Simulation summary

As2Se3, sheet, -0.8% uniaxial strain along a shortest lattice vector / HSE06@PBE / computed VBM–CBM gap 2.1 eV
Hf2ZrSiO8 (I-4m2), +0.75% biaxial strain in the (001) plane / PET-OMat-S (machine-learned potential) / mean atomic volume 12 Å3/atom
VNb2TaO8 (P2/m), -1% biaxial strain in the (100) plane / PBEsol / mean atomic volume 11 Å3/atom
Ba2TiTaO6 (P4/mmm) / PBEsol (remark: doubtful) / DOS near EF (about ±0.2 eV) 0.211 states/eV per atom
LiBiGe2O6 (P4/mmm) / PBE+D3(BJ) / computed smallest valence-to-conduction band gap at the same k-point 1.434 eV
HoOs2Sn2 (I4/mmm) / PBE / net spin moment 0.7 μ_B/atom
Ge3Si3N8 (P-6), -1% biaxial strain in the (0001) plane / PET-OMAD-S (machine-learned potential) / mean atomic volume 11 Å3/atom
VTaNbC3 (P-3m1), P-3m1 order with 0% unlike pairs / PET-MAD-S 1.6 (machine-learned potential) / E_f -0.6 eV per atom
Rb2FeSi2O6 (C2221) / PBE+U / mean atomic volume 16 Å3/atom
zinc silicon nitride (R3m), +0.5% biaxial strain in the (0001) plane / GW (G0W0 from PBE) / computed VBM–CBM gap 1.7 eV
La2PbGeO6 (P4/mmm) / PBEsol (remark: doubtful) / DOS near EF (about ±0.2 eV) 0.533 states/eV per atom
Fe3Pt2 (I4/mmm) / PBEsol / DOS near EF (about ±0.2 eV) 0.776 states/eV per atom / spin polarization ratio near the Fermi energy -52.04 % / maximum local spin moment 2.859 μ_B
Sr2CaHf3O9 (P4/mmm), at 4.5 GPa / PBEsol / me* 0.46 m_e
Mn2PtPd5 (P4/mmm), on the lattice of Mn2PtNi5 / rSCAN / DOS near EF (about ±0.2 eV) 0.705 states/eV per atom / spin polarization ratio near the Fermi energy -4.40 % / maximum local spin moment 3.777 μ_B
nickel arsenide (F-43m) / PBE (remark: doubtful) / Fermi velocity averaged over the Fermi surface 6.339 10⁵ m/s
Ni8CN (Fm-3m) / MACE-MPA-0 (machine-learned potential) / E_f 0.1 eV per atom